Y2Au2Te [P-6m2] was studied in LDA, where its formation energy per atom equals -0.97 eV atom⁻¹.
NaOsF6 [R-3m] was studied in LDA, where its formation energy per atom equals -2.24 eV atom⁻¹.
PbHg2ZnS4 [Pmm2] was studied in rVV10, where its formation energy per atom equals -0.41 eV atom⁻¹.
Within optB88-vdW, La2Pd2Sn [Immm] (remark: doubtful: it includes the strain energy of another functional's geometry) is found to have a formation energy per atom of -0.93 eV atom⁻¹.
La2Sc2Ge2N [I4/mmm] was studied in LDA, where its formation energy per atom equals -1.31 eV atom⁻¹.
Within GGA-PBEsol, ZrS2 [Fd-3m] is found to have a formation energy per atom of -1.59 eV atom⁻¹. When ZrS2 (P-3m1) is measured, the formation enthalpy is -135.3 kcal/mol, or -1.956 eV/atom (298 K).
Within r²SCAN, Mg2AuAs [Fm-3m] is found to have a formation energy per atom of -0.46 eV atom⁻¹.
SrCuPtGe2 [I-4m2] was studied in optB88-vdW (remark: doubtful: it includes the strain energy of another functional's geometry), where its formation energy per atom equals -0.58 eV atom⁻¹.
RuMoSi4C6 [P3m1] was studied in r²SCAN, where its formation energy per atom equals 0.05 eV atom⁻¹.
Within r²SCAN, Pd2Si [Immm] is found to have a formation energy per atom of -0.51 eV atom⁻¹. Experimentally, Pd2Si (P-62m) has a formation enthalpy of -240.2 kJ/mol.
CdTe5 [P2/m] was studied in MS1, where its formation energy per atom equals -0.07 eV atom⁻¹.
Ti3NbAl2Ru6 [C2/m] was studied in AM05 (remark: doubtful: it includes the strain energy of another functional's geometry), where its formation energy per atom equals -0.67 eV atom⁻¹.
Within LAK, Mg4NbPN6 [Cm] (remark: doubtful: it includes the strain energy of another functional's geometry) is found to have a formation energy per atom of -1.17 eV atom⁻¹.
Within HSE, AuPd [P-6m2] (remark: doubtful: it includes the strain energy of another functional's geometry) is found to have a formation energy per atom of -0.09 eV atom⁻¹.
AgAuS [P2_1/m] was studied in r2SCAN+D3(BJ), where its formation energy per atom equals -0.09 eV atom⁻¹.
Within optB88-vdW, Sr4SeSBr4 [C2/m] is found to have a formation energy per atom of -2.40 eV atom⁻¹.
Within r2SCAN+rVV10, ordered Pb2Ge1.5Si1.5 [Imm2] (remark: doubtful: it includes the strain energy of another functional's geometry) is found to have a formation energy per atom of 0.31 eV atom⁻¹.
Ga2B2As2PSb [P2] was studied in HSE, where its formation energy per atom equals 0.00 eV atom⁻¹.
Within PET-OMat-S (machine-learned potential), ordered HgS0.25Te0.75 [R3m] is found to have a formation energy per atom of -0.12 eV atom⁻¹.
Within r²SCAN, HfAuPtZn [F-43m] is found to have a formation energy per atom of -0.68 eV atom⁻¹.
Pt3AuInSn [P3m1] was studied in LDA (remark: doubtful: it includes the strain energy of another functional's geometry), where its formation energy per atom equals -0.30 eV atom⁻¹.
Within PET-OMat-S (machine-learned potential), BaZn3Al [I4mm] is found to have a formation energy per atom of -0.19 eV atom⁻¹.
Within r2SCAN+rVV10, NaBe4Sb3 [R-3m] (remark: doubtful: it includes the strain energy of another functional's geometry) is found to have a formation energy per atom of 0.07 eV atom⁻¹.
Zr4AuGe [I422] was studied in OFR2, where its formation energy per atom equals -0.55 eV atom⁻¹.